Calculated properties

crystal  space group  functional  electron effective mass [m_e]
CsRbSn2O3  R-3m  WC  0.30